Calculated properties

vacuum-separated HfO2 (101) slab containing 6 cation planes and constructed from the non-centrosymmetric orthorhombic structure (space group Pca2_1), polar c axis, bare surfaces by r2SCAN+rVV10 (remark: not checked against measurements; it may have no barrier to the lower form; only metastable) => distance between cation planes 1 and 2, counting from the positively polarised side 1.807 Å, distance between cation planes 2 and 3, counting from the positively polarised side 1.742 Å, distance between cation planes 3 and 4, counting from the positively polarised side 1.749 Å, distance between cation planes 4 and 5, counting from the positively polarised side 1.975 Å, distance between cation planes 5 and 6, counting from the positively polarised side 1.593 Å
perovskite-phase SrTiO3 with Hf occupying 1 of the Ti sites in 4 formula units, single-domain (110) thin film, -2% in-plane biaxial strain, P1 structure, pseudocubic notation with a ≤ b, 0 K, strain held fixed by PBEsol (remark: the same calculation in r2SCAN+rVV10 missed its lab check; for one orientation of the dopants; the cell is polar, so this may be a frozen ferroelectric's response; omits the quantum motion that keeps real SrTiO3 non-polar) => average static dielectric constant 144, out-of-plane static κ 64.7, εs along a 86.4, εb(0) 82.2, c-axis static κ 264
bare Ru(0001), pinacolborane adsorbed, 1.01 nm² cell by RPBE//r2SCAN+rVV10 (remark: not checked against measurements) => molecular adsorption energy, E(surface + molecule) − E(surface) − E(molecule) 0.57 eV
reaction Cu(hfac)2* → Cu(hfac)* + hfac* on Al-terminated θ-CuAl2(001) precovered with 2.7 C2H5 per nm², 1.83 nm² cell, hfac: hexafluoroacetylacetonate by harmonic transition-state theory on optB88-vdW//rev-vdW-DF2 (remark: the same calculation in rev-vdW-DF2 missed its lab check on clean surfaces' barriers; the surface itself rearranges; it may split as it lands; DFT didn't follow the whole path; may be too fast, as any rise to the separated fragments isn't counted) => base-10 logarithm of the forward reaction rate constant in s⁻¹ at 200 °C 9.9, base-10 logarithm of the forward reaction rate constant in s⁻¹ at 300 °C 10.4, base-10 logarithm of the forward reaction rate constant in s⁻¹ at 400 °C 10.7
Pt [Fm-3m, no. 225], substitutional Ca on the Pt site at the (111) intrinsic stacking fault by r2SCAN => net atomic charge of Ca from Bader analysis, site nearest the fault plane 1.31 e, shortest interatomic distance from Ca at the site adjacent to the fault plane (closest site) 2.824 Å, calcium Bader net charge away from the fault (bulk-like site) 1.29 e, dNN(Ca) far from the fault 2.807 Å, relaxation volume at a bulk-like site far from the fault plane 5.3 Å3
gas-phase reaction [Sc(OH)3]2 → 2 Sc(OH)3 by a collision-limit estimate on ωB97M(2)//PBE0-D3(BJ) (remark: not checked against measurements) => common logarithm of an upper bound on the high-pressure-limit rate constant in s⁻¹ at 200 °C -11.4, common logarithm of an upper bound on the high-pressure-limit rate constant in s⁻¹ at 300 °C -6.1, common logarithm of an upper bound on the high-pressure-limit rate constant in s⁻¹ at 400 °C -2.4
α-cristobalite SiO2(101) surface with a single-silanol density of 4.9 nm⁻², reaction O-SiH3* + N2H4 → O-SiH2(NHNH2)* + H2 (co-reactant's ligand exchange; following O-H* + SiH3(NiPr2) → O-SiH3* + HNiPr2; the grafted Si is bonded to one O of the surface), surface supercell of 1.63 nm² by RPBE//r2SCAN+rVV10 (remark: r2SCAN+rVV10 missed its lab check on barriers; a higher saddle may lie on the way) => surface reaction barrier from the adsorbed reactant, E_act 1.56 eV, transition state energy with respect to the isolated reactants 1.10 eV, reverse activation energy from the adsorbed products 1.60 eV
gas-phase reaction Zr(NMe2)3(NEt2) → Zr(NMe2)3 + NEt2 by ωB97M-V//PBE0-D3(BJ) (remark: not checked against measurements) => BDE at 298 K 369.6 kJ/mol, reaction free energy at 298 K and 1 bar 313 kJ/mol, reaction free energy at 500 K and 1 bar 273 kJ/mol, reaction free energy at 700 K and 1 bar 234 kJ/mol
InGaZnO4 in a low-density amorphous state at 4.75 g/cm³, In atom (bonded to 5 O; 3.65 Å from the defect) at an O vacancy holding one H (charge -1; as H on metal; the missing O was bonded to 2 In and 1 Zn; nearest metals In at 1.4 Å, In at 2.4 Å, Zn at 2.6 Å, Ga at 3.1 Å and In at 3.7 Å) by r2SCAN (remark: such values missed their lab check, which had only other elements; a learned potential made the glass; metals trap two of the electrons, and in HSE06 such forms are almost never as stable as charge +1) => ¹¹⁵In quadrupole coupling C_Q (eQV_zz/h) 342 MHz, η (EFG) 0.24
Mo(HF)NF2 adsorbed on Mo/N-terminated β-Mo2N(001) by rev-vdW-DF2 => shortest Mo_ads–Mo_surf distance 2.77 Å, shortest F–Mo bond length between adsorbate and surface 2.10 Å, shortest N–Mo bond length between adsorbate and surface 2.02 Å, max. Mo-F bond length (adsorbate) 2.33 Å, r(F–H) within the adsorbate 1.00 Å, r(Mo–N) within the adsorbate 1.74 Å
one adsorbed Cu atom on an Nb(110) substrate by transition-state theory on RPBE with r2SCAN+rVV10's prefactor (remark: the same calculation in r2SCAN+rVV10 missed its lab check on barriers) => adatom hop rate per path along the easy diffusion direction at 25 °C 1.2e+08 s⁻¹, adatom hop rate per path along the easy diffusion direction at 100 °C 7.6e+08 s⁻¹, adatom hop rate per path along the easy diffusion direction at 250 °C 6.2e+09 s⁻¹, adatom hop rate per path along the easy diffusion direction at 400 °C 2e+10 s⁻¹
gas-phase dissociation AlCl3(thf)⁺ → AlCl2(thf)⁺ + Cl, thf: tetrahydrofuran by ωB97M-V//ωB97X-D3(BJ) (remark: not checked against measurements) => reaction energy for dissociation at 0 K 1.05 eV
nonpolar orthorhombic Pbcn Hf0.5Zr0.5O2 co-doped with 3.12% Gd on the cation sublattice and 1.56% F on the anion sublattice, fully relaxed, single Zr16Hf15GdO63F SQS by r2SCAN+rVV10 => effective coordination number of oxygen 2.9, average bond length of O 2.090 Å, effective coordination number of fluorine 3.0, average bond length of F 2.207 Å
gaseous Ga(acac)3, name: tris(acetylacetonato)gallium by ωB97M-V//ωB97X-D3(BJ) => C 2p character of the vertically ionized orbital 60 %, O 2p character of the vertically ionized orbital 35 %, RMS radius of the orbital vacated by vertical ionization 1.7 Å
aqueous conversion of [LaF(OH)(H2O)6]⁺ (distorted dodecahedral, singlet) to [LaF(OH)(H2O)2]⁺ (tetrahedral, singlet), equation balanced using liquid H2O by PBE0-D3(BJ)/SMD//B3LYP-D4 with no outer waters (remark: not checked against measurements) => standard-state Gibbs free energy change (25 °C) -13.3 kJ/mol
w-AlN, H interstitial neighboring B on the Al site, charge state +1, Cs symmetry by PBEsol at r2SCAN's lattice => bond length r(H–N) in the defect centre 1.026 Å, H···N distance from the defect H atom to the nearest acceptor it points toward 2.319 Å, interatomic distance d_B–N from the defect B, averaged over 3 adjacent N atoms 1.524 Å
clean W(110), reaction MoCl5 → MoCl4* + Cl* at a full inhibitor layer of isopropanol (bound by iPrOH → C3H7O* + ½ H2; 4.0 per nm²), less one molecule per cell,, A = 1.48 nm², P = 10 Pa by transition-state theory on optB88-vdW//r2SCAN+rVV10 (remark: not checked against measurements; from a constrained structure, not a true saddle; the inhibitors move aside, over an unknown barrier; with estimated vibrations) => log10 of the probability of reaction per gas-surface collision at 400 °C 0.0
the gas-phase dissociation BMe(OEt)⁺ → B(OEt)⁺ + CH3 by ωB97M-V//ωB97X-D3(BJ) (remark: not checked against measurements) => reaction energy for dissociation at 0 K 5.69 eV
amorphous oxide of In and Zn in the atomic ratio 1:3, In atom (with a share of the trapped electrons; neighbours O at 2.18, 2.21, 2.24 and 2.30 Å; nearest metal Zn at 2.70 Å; 3.6 Å from the defect) at interstitial H (charge -1; as a hydroxyl; nearest metals Zn at 2.3 Å, Zn at 2.4 Å, Zn at 2.5 Å, Zn at 2.7 Å and Zn at 2.9 Å) by r2SCAN ΔSCF (remark: not checked against measurements; a learned potential made the glass; it may ionize in a larger cell; metals trap two of the electrons, and in HSE06 such forms are almost never as stable as charge +1; includes a lasting rearrangement of the glass; without the cell's charged background, about 0.2 eV higher per unit of positive charge) => In 3d binding energy relative to the average for indium in the defect-free film -0.59 eV
clean Cu(111), reaction SiPh(OMe)3 → SiPh(OMe)2* + OMe* (SiPh(OMe)3 = trimethoxy(phenyl)silane), A = 1.48 nm², P = 10 Pa by transition-state theory on optB88-vdW//r2SCAN+rVV10 (remark: r2SCAN+rVV10 missed its lab check on sticking probabilities; the product can fall back, so it assumes a further step that takes 1 s) => log10(r_net / s⁻¹) per site at 150 °C, competing reactions neglected -13.3, log10(r_net / s⁻¹) per site at 250 °C, competing reactions neglected -13.7, log10(r_net / s⁻¹) per site at 350 °C, competing reactions neglected -14.0, log10(r_net / s⁻¹) per site at 450 °C, competing reactions neglected -14.1
gaseous W(PH3), name: (phosphine)tungsten by ωB97M-V//ωB97X-D3(BJ) (remark: a ground state's spin is unsure; the neutral has a lower form) => cation energy change on optimisation from the neutral molecule's geometry -0.03 eV, ΔE for anion relaxation from the neutral geometry to a rearranged structure -1.58 eV
GaH2 + AsH3 dissociation channel of the isolated GaH2(AsH3) molecule by r2SCAN-D4//ωB97X-D3(BJ) (remark: not checked against measurements) => bond dissociation energy D_0 0.44 eV
cleavage of adsorbed CH3CH(CH3)OH into adsorbed CH3CH(CH3)O and one H adatom on the Si-terminated (021) face of TiSi2 in the C49 structure (lattice constants ordered a < c < b) by RPBE//rev-vdW-DF2 (remark: not checked against measurements) => ΔE_rxn (species adsorbed separately) -1.01 eV
Ge-I, vacancy, at the measured lattice, charge -3, spin 1/2, about C1 symmetry, nucleus: Ge with 4 Ge at 2.45 to 2.48 Å, 7.53 Å from the atom with the most spin by HSE06 (remark: probably depends on the cell's size; sensitive to the k-mesh; the isotropic part lacks core polarization) => ⁷³Ge hyperfine principal value A1 (ordered by increasing magnitude) -6.28 MHz, intermediate-magnitude principal value of the ⁷³Ge hyperfine tensor -6.54 MHz, principal ⁷³Ge HFCC of greatest magnitude -12.2 MHz